Computed values

r2SCAN+SOC gives Al$_{2}$BiSe$_{4}$ (#126) a r2SCAN gap with the coupling of 1.80 eV.

r²SCAN gives Ba3Ga2Si3 (Cmcm) an electrons per atom (filled shells, Si 3p) of 3.3 and a band centre from the Fermi level (filled shells, Si 3p) of -2.63 eV.

r²SCAN predicts that C$_{6}$CrCs$_{2}$LiN$_{6}$ (#14) has a net moment of 0.0 μB/atom.

r²SCAN gives Fe$_{6}$Pd$_{5}$Pt (#71) a plasma frequency of 6.12 eV, a rms Fermi velocity of 5.71 ×10⁵ m/s, a resistivity times mean free path of 9.34 ×10⁻¹⁶ Ω m², a lowest plasma frequency of 6.09 eV, a highest plasma frequency of 6.15 eV and a resistivity times mean free path along best axis of 8.72 ×10⁻¹⁶ Ω m².

r2SCAN+rVV10 shifted to the HSE06 gap predicts that C$_{25}$H$_{31}$O$_{2}$Rh (#1) has an onset of direct absorption at 1 per μm of 4.02 eV, a calculated onset above band gap of 0.53 eV, an onset of direct absorption at 10 per μm of 4.05 eV, a direct absorption at 589 nm of 0.00 per μm and an efficiency of an ideal solar cell 0.5 μm thick by direct absorption of 0.2 %.

r²SCAN gives Al$_{2}$GaV$_{5}$ (#139) an absorption of a small sphere in water (400 to 700 nm) of 12 μm²/μm³ and an absorption of a small sphere in water (700 to 1350 nm) of 4.5 μm²/μm³.

HSE06 gives CdF$_{6}$Ir (#148) a sizes of the largest moments within atomic spheres (Ir) of 0.55 μB.

r²SCAN predicts that CoIrLi$_{2}$Si$_{2}$Ti$_{2}$ (#115) has a nearest neighbours (Li–Ti) of 2.48 Å, a nearest neighbours (Ti–Co) of 2.48 Å, a nearest neighbours (Li–Si) of 2.50 Å and a nearest neighbours (Ir–Si) of 2.55 Å.

r²SCAN gives Mo$_{14}$NbSc (#65) a unscreened plasma energy of free electrons of 6.10 eV, a least unscreened plasma energy over polarisations of 5.89 eV, a lowest plasmon of 11.12 eV, a plasmonic quality −ε1/ε2 at 633 nm of 0.15, a sunlight absorbed by an opaque piece of 33 % and a daylight through a 10 nm film of 15 %.

r²SCAN predicts that Ag$_{3}$Ba$_{2}$Mg (#69) has a nearest neighbours (Mg–Ag) of 2.79 Å and a nearest neighbours (Ba–Ag) of 3.59 Å.

r2SCAN+rVV10 predicts that Cu$_{3}$SbTe$_{4}$ (#121) (remark: metallic, and in good metals electrons carry most of the heat) has a bulk over shear modulus of 2.72, a longitudinal sound speed of 3.70 km/s, a transverse sound speed of 1.84 km/s, a mean sound speed of 2.06 km/s, a Debye temperature of 203 K and a minimum lattice thermal conductivity of 0.45 W/(m K).

r2SCAN+rVV10 shifted to the HSE06 gap gives Cl$_{6}$InNaZn (#163) a refractive index at long wavelengths of 1.79, an electronic permittivity of 3.20, a refractive index at 589 nm of 1.82, a birefringence at long wavelengths of 0.024, a birefringence at 589 nm of 0.026 and a Abbe number of 39.